Simulation summary

the YZrP2 (10-10) surface (R-3m, No. 166) (11.0 Å thick film) was studied in HSE06, where its DOS within ~0.2 eV of EF equals 0.412 states/eV per atom.
A slab model of the (0001) surface of Ir4Co (film thickness ~11 Å, {111}-oriented with respect to the parent cubic axes, Ru in place of the outermost Ir) was studied in MS1, where its DOS within ~0.2 eV of EF equals 1.072 states/eV per atom, its spin polarization ratio near the Fermi energy equals -2.29 % and its highest spin moment of any atom equals 1.751 Bohr magnetons.
Within HSE06, the (11-20) surface of CsHSe (R3m) (14.0 Å film) is found to have a theoretical lowest direct bandgap of 3.664 eV.
Within mBEEF, iodine replacing tellurium (I_Te) (3-fold site) in In3Te4 (R-3m, No. 166) (site fraction 1/16) is found to have a DOS within ~0.4 eV of EF of 0.231 states/eV per atom.
A neutral Lu vacancy (site 2 of 2) in Lu2TaNbO8 (P2) (24-atom cell, from the pure elements) was studied in r2SCAN+D3(BJ) (remark: doubtful: it includes the strain energy of another functional's geometry), where its E_form equals 15.46 eV.
Within WC, the In2GaAlTe4 (100) surface (C2, No. 5) (7.0 Å thick film) is found to have a theoretical lowest direct bandgap of 1.342 eV.
Within TM, the (100) surface of Hf2IrSi2 (Immm) (7.5 Å film) is found to have a work function Φ of 4.39 eV.
Within LDA, sulfur replacing selenium (S_Se) in In3Se2 (R-3m, No. 166) (site fraction 1/14) is found to have a DOS within ~0.4 eV of EF of 0.271 states/eV per atom.
Tellurium replacing copper (Te_Cu) (site 2 of 2) in kesterite-type Cu2ZnGeS4 (site fraction 1/8) was studied in PBEsol (remark: doubtful: the cells may differ in a second way, such as a distortion that only some of them made, so their differences needn't come from the stated change), where its ΔE_sub equals 3.01 eV.
the MgCdZnS3 (10-10) surface (P63mc, No. 186) (6.9 Å thick film) was studied in HSE03, where its CBM depth below vacuum equals 3.82 eV.
Within HSEsol, the Mg2Ni3As (10-10) surface (P63/mmc, No. 194) (12.9 Å thick film) (remark: doubtful: it includes the strain energy of another functional's geometry) is found to have a specific surface energy of 1.60 J m-2.
Within rVV10, an atomically thin sheet of TiCl2 (R3m, No. 160) (3L) (remark: doubtful) is found to have an ionization potential of 4.47 eV.
pyrite-type RuS2 (Pa-3, No. 205) was studied in r2SCAN, where its calculated density equals 6.144 g cm⁻³, its average nearest-neighbor distance ⟨dNN⟩ equals 2.243 Å, its cell length a equals 5.632 Å and its average bond length from Ru to its 6 closest atoms equals 2.360 Å. In the lab, it shows a density of 6.248 g/cm³ (laurite, X-ray density) and a = 5.58 Å (pyrite).
Within PBEsol, AgCuIn2Bi2 (F222, No. 22) is found to have a V/N of 22.9 Å^3/atom.
Ba2AuInO4 (P4/mmm, No. 123) was studied in r2SCAN+rVV10, where its theoretical maximum gap around the Fermi energy equals 1.958 eV and its theoretical E_gap (HOMO-LUMO) equals 1.958 eV.
Ni8P (I4/mmm, No. 139) was studied in r2SCAN (remark: doubtful), where its E_f equals -0.10 eV per atom.
Neutral interstitial chlorine (Cl_i) in KGeVCl6 (P312, No. 149) (supercell of 27 atoms) was studied in PBEsol, where its total spin moment per cell equals 5 Bohr magnetons and its highest spin moment of any atom equals 1.577 Bohr magnetons.
Zn substituting for Ge in α-GeTe (R3m) (1 in 16) was studied in HSE06 (remark: doubtful: it includes the strain energy of another functional's geometry), where its ΔE_sub equals -0.49 eV.
Phosphorus replacing antimony (P_Sb) (site 2 of 4) in CdAl4Sb4S (Cm, No. 8) (site fraction 1/12) was studied in HSE06, where its cell length a equals 7.445 Å, its cell length b equals 4.298 Å, its lattice parameter c equals 17.62 Å, its average nearest-neighbor distance at the 4-coordinate dopant site equals 2.430 Å and its relative variation of the volume per atom equals -2.473 %.
Within GLLB-SC, HfZr3S8 (P2/m, No. 10) (remark: doubtful) is found to have an average electron effective mass of 0.72 m_e.
Within vdW-DF2, tellurium replacing selenium (Te_Se) in Sc5Se4S (I4/m, No. 87) (site fraction 1/12) is found to have a DOS within ~0.4 eV of EF of 0.576 states/eV per atom.
Within PBEsol, tin replacing gallium (Sn_Ga) in a sheet of RhGaSe3 (site fraction 1/4) (remark: doubtful) is found to have a work function Φ of 5.12 eV.
A neutral interstitial oxygen atom (O_i) in Pt9CuSn2 (P4/mmm, No. 123) (supercell of 24 atoms) was studied in r2SCAN, where its largest atomic shift in the host crystal equals 0.323 Å.
The (010) surface of Pd2Au3Sn2 (C2/m) (8.7 Å film) was studied in HSE12s, where its theoretical electronic band gap equals 0.00 eV.